Within DFT-PBEsol, Tl2PdCl3Br (Amm2) (+0.8% uniaxial strain along [001]) is found to have a lowest optical phonon at the zone centre (negative if imaginary) of 33.01 cm⁻¹, a mean electronic relative permittivity of 4.281 and a long-wavelength refractive index (mean over directions) of 2.069.
Within DFT-PBEsol, HfV5C3N3 (#156) is found to have a lowest optical phonon at the zone centre (negative if imaginary) of 68.22 cm⁻¹, a resistivity from phonons at 300 K (in the basal plane) of 63.09 μΩ cm, a resistivity from phonons at 300 K (along c) of 154.2 μΩ cm, an electron-phonon coupling constant λ of 1.514 and an electrons' mean free path at 300 K of 2.779 nm.
Al3N2P (I-4m2) (on the lattice of Ga3N2P) was studied in PET-OMAD-S (machine-learned potential), where its lowest optical phonon at the zone centre (negative if imaginary) equals 181.5 cm⁻¹.
CsNaZnS2 (cesium sodium zinc sulfide) (#15) was studied in DFT-PBEsol, where its lowest optical phonon at the zone centre (negative if imaginary) equals 29.44 cm⁻¹, its mean electronic relative permittivity equals 4.335 and its long-wavelength refractive index (mean over directions) equals 2.082.
ThCdNAs (#166) (+1.5% uniaxial strain along [11-20]) was studied in DFT-r2SCAN, where its lowest optical phonon at the zone centre (negative if imaginary) equals 60.16 cm⁻¹.
Within DFT-PBEsol, Mg2HgZn2Te5 (R3m) (at 1 GPa) is found to have a lowest optical phonon at the zone centre (negative if imaginary) of 15.22 cm⁻¹.
Within MACE-MPA-0 (machine-learned potential), Mg3TaN3 (magnesium tantalum nitride) (#63) is found to have a lowest optical phonon at the zone centre (negative if imaginary) of 50.46 cm⁻¹.
Within SOGGA, kesterite Ag2ZnSnTe4 is found to have a lowest optical phonon at the zone centre (negative if imaginary) of 27.94 cm⁻¹.
KGaGeS4 (#82) was studied in MACE-MPA-0 (machine-learned potential), where its lowest optical phonon at the zone centre (negative if imaginary) equals 70.98 cm⁻¹.
Within HISS, rutile SnO2 (#136) (+1.6% uniaxial strain along [110], other dimensions held) is found to have a lowest optical phonon at the zone centre (negative if imaginary) of 150.1 cm⁻¹.
ilmenite-type MnIrO3 was studied in DFT-PBEsol (remark: not the ground state), where its lowest optical phonon at the zone centre (negative if imaginary) equals 120.0 cm⁻¹.
HfFeGa5 intermetallic (#123) (-2.4% uniaxial strain along [100]) was studied in DFT-PBEsol, where its lowest optical phonon at the zone centre (negative if imaginary) equals 96.55 cm⁻¹.
Within DFT-PBEsol, MgWRu2 intermetallic (#123) is found to have a lowest optical phonon at the zone centre (negative if imaginary) of 108.3 cm⁻¹, a resistivity from phonons at 300 K (in the basal plane) of 11.09 μΩ cm, a resistivity from phonons at 300 K (along c) of 34.99 μΩ cm, an electron-phonon coupling constant λ of 0.376 and an electrons' mean free path at 300 K of 18.88 nm.
TiNbCN (#123) (on the lattice of ZrNbCN) was studied in PET-OMAD-S (machine-learned potential), where its lowest optical phonon at the zone centre (negative if imaginary) equals 118.6 cm⁻¹.
BaAg2Si2 (barium silver silicide) (#139) (-2% biaxial strain in the (110) plane) was studied in DFT-HSE06, where its lowest optical phonon at the zone centre (negative if imaginary) equals 69.99 cm⁻¹.
LaHf2CoIr intermetallic (#63) was studied in DFT-PBEsol, where its lowest optical phonon at the zone centre (negative if imaginary) equals 41.95 cm⁻¹.
Within rVV10, 2H graphite (C) is found to have a lowest optical phonon at the zone centre (negative if imaginary) of 44.86 cm⁻¹.
NaBaZr2O6 (sodium barium zirconium oxide) (#123) was studied in DFT-HSE06, where its lowest optical phonon at the zone centre (negative if imaginary) equals -50.35 cm⁻¹.
α-Sb2Te3 (+1.2% shear strain between [11-20] and [0001]) was studied in DFT (LDA), where its lowest optical phonon at the zone centre (negative if imaginary) equals 53.35 cm⁻¹.
Within DFT-r2SCAN, ScBiO3 (scandium bismuth oxide) (#9) (+3% biaxial strain in the (001) plane) is found to have a lowest optical phonon at the zone centre (negative if imaginary) of 50.22 cm⁻¹.
Within DFT-r2SCAN, Cu2HgGeTe2SSe (#8) (+2.4% uniaxial strain along [001], other dimensions held) is found to have a lowest optical phonon at the zone centre (negative if imaginary) of 23.27 cm⁻¹.
CsBi2F7 (cesium bismuth fluoride) (#65) (+1.5% uniaxial strain along [001], other dimensions held) was studied in DFT-HSE06, where its lowest optical phonon at the zone centre (negative if imaginary) equals -125.3 cm⁻¹.
Within rVV10, Cu2SiCl6 (#146) is found to have a lowest optical phonon at the zone centre (negative if imaginary) of 69.28 cm⁻¹.
Within DFT-HSE06, ScZrRuCo (P4mm) (+2.4% biaxial strain in the (100) plane, other dimensions held) is found to have a lowest optical phonon at the zone centre (negative if imaginary) of 122.8 cm⁻¹.